Calculated properties

barium indate (Ba₂In₂O₅) (C2/c)
functional: DFT (r2SCAN)
mh at 31° to [100]: 0.50 m_0
mh* (∥ b): 1.8 m_0
effective hole mass along a direction tilted 31° from the normal to the a–b plane: 2.0 m_0

C₁₁H₁₃F₃O₇ (P2₁)
functional: r2SCAN+rVV10
mh* (∥ b): 11 m_0
hole effective mass along the a axis: 12 m_0

ScLi₂RbSb₂ (P3̄m1)
functional: r2SCAN+rVV10
m* of holes parallel to the (001) plane: 1.4 m_0
m*h,∥c: 0.19 m_0

Ag2UO2F4 (C2/m)
functional: DFT (r2SCAN)
m*h,∥c: 3.2 m_0
mh* (∥ b): 18 m_0
hole effective mass perpendicular to the bc plane: 30 m_0

BiTlP₂S₆ (P2₁)
functional: DFT (r2SCAN)
effective hole mass along a direction tilted 2° from the normal to the b–c plane: 0.87 m_0
effective hole mass along a direction tilted 2° from the c axis: 4.7 m_0
mh* (∥ b): 5.0 m_0

Al₂Ca₅Ge₂N₈ (Pbcn)
functional: DFT (r2SCAN)
mh* (∥ b): 0.52 m_0
hole effective mass along the a axis: 1.4 m_0

Ca5Pb9MnSi9O33 (P-6)
functional: r2SCAN+U
m* of holes parallel to the (001) plane: 35 m_0

C₅H₅NO₂ (P2₁2₁2₁)
functional: r2SCAN+rVV10
hole effective mass along the a axis: 3.9 m_0

HgKBrF₂ (P2₁/m)
functional: r2SCAN+rVV10
hole effective mass along the a axis: 3.6 m_0
mh* (∥ b): 5.9 m_0
effective hole mass along the ab-plane normal: 48 m_0

NpGdO₅ (C2/c)
functional: DFT (r2SCAN)
m*h,∥c: 1.0 m_0
mh* (∥ b): 1.1 m_0
hole effective mass perpendicular to the bc plane: 16 m_0

bismuth oxysulfide (Bi₂O₂S) (Pnnm)
functional: DFT (r2SCAN)
m*h,∥c: 0.48 m_0
hole effective mass along the a axis: 1.3 m_0
mh* (∥ b): 30 m_0

C₂H₈I₃NSn (Pna2₁)
functional: r2SCAN+rVV10
hole effective mass along the a axis: 0.79 m_0
m*h,∥c: 2.1 m_0
mh* (∥ b): 3.6 m_0

VGaSe₃ (P2₁/m)
functional: r2SCAN+rVV10
effective hole mass along a direction tilted 7° from the normal to the b–c plane: 1.1 m_0
mh* (∥ b): 1.5 m_0
effective hole mass along a direction tilted 7° from the c axis: 4.8 m_0

C₉H₈O (P2₁/c)
functional: r2SCAN+rVV10
hole mass mh at 2 degrees from [101]: 5.2 m_0
mh* (∥ b): 7.3 m_0
hole mass mh at 22 degrees from [101̄]: 14 m_0

MgGa2SnO6 (R3)
functional: DFT (r2SCAN)
m* of holes parallel to the (001) plane: 2.9 m_0
m*h,∥c: 2.3 m_0

C₁₈H₃₃N₃O₅ (P1)
functional: r2SCAN+rVV10
mh at 6° to [100]: 3.7 m_0
effective mass of holes at 8° to the ac-plane normal: 34 m_0

ZrFeKSe₃ (P2₁/m)
functional: r2SCAN+rVV10
mh* (∥ b): 4.8 m_0
hole effective mass along the a axis: 5.4 m_0

BiAsO₃ (P2₁/c)
functional: r2SCAN+rVV10
effective hole mass along a direction tilted 14° from the normal to the b–c plane: 1.2 m_0
mh* (∥ b): 1.4 m_0
effective hole mass along a direction tilted 14° from the c axis: 2.5 m_0

CdCaBaCl₆ (P3̄1c)
functional: r2SCAN+rVV10
m* of holes parallel to the (001) plane: 14 m_0
m*h,∥c: 9.7 m_0

TaBa₂O₃N (Immm)
functional: DFT (r2SCAN)
mh* (∥ b): 0.16 m_0
hole effective mass along the a axis: 1.2 m_0
m*h,∥c: 48 m_0

Y3VO6 (R-3)
functional: r2SCAN+U
m* of holes parallel to the (001) plane: 12 m_0
m*h,∥c: 18 m_0

WO₂IBr (Cc)
functional: r2SCAN+rVV10
m*h,∥c: 0.57 m_0
hole effective mass perpendicular to the bc plane: 1.4 m_0
mh* (∥ b): 6.6 m_0

K3CaHAs2O8 (C2/m)
functional: DFT (r2SCAN)
mh* (∥ b): 2.0 m_0
mh at 3° to [100]: 4.5 m_0
effective hole mass along a direction tilted 3° from the normal to the a–b plane: 39 m_0

RbCsSeF₆ (P3m1)
functional: DFT (r2SCAN)
m* of holes parallel to the (001) plane: 4.6 m_0

PtNaKP₂ (Cmcm)
functional: DFT (r2SCAN)
m*h,∥c: 0.14 m_0
mh* (∥ b): 2.4 m_0
hole effective mass along the a axis: 14 m_0

cobalt monogermanide (CoGe) (Pnma)
functional: DFT (r2SCAN)
mh* (∥ b): 0.36 m_0
m*h,∥c: 0.41 m_0
hole effective mass along the a axis: 1.6 m_0

K3H2Br3 (C2/m)
functional: r2SCAN+rVV10
effective hole mass along a direction tilted 4° from the normal to the b–c plane: 2.2 m_0
mh* (∥ b): 3.1 m_0
effective hole mass along a direction tilted 4° from the c axis: 7.2 m_0

N₂H₈MoO₄ (C2/m)
functional: r2SCAN+rVV10
mh at 6° to [100]: 5.2 m_0
mh* (∥ b): 6.6 m_0
effective hole mass along a direction tilted 6° from the normal to the a–b plane: 24 m_0

zinc thiogallate (ZnGa₂S₄) (P4̄2m)
functional: DFT (r2SCAN)
m* of holes parallel to the (001) plane: 0.77 m_0
m*h,∥c: 1.3 m_0

CrB₂O₄ (C2/c)
functional: r2SCAN+U
mh* (∥ b): 2.5 m_0
effective hole mass along a direction tilted 7° from the normal to the b–c plane: 43 m_0

CsP (P2₁2₁2₁)
functional: r2SCAN+rVV10
hole effective mass along the a axis: 0.42 m_0
mh* (∥ b): 2.0 m_0
m*h,∥c: 2.0 m_0

CrMg₂Y₃S₈ (R3̄m)
functional: DFT (r2SCAN)
m* of holes parallel to the (001) plane: 1.8 m_0
m*h,∥c: 1.3 m_0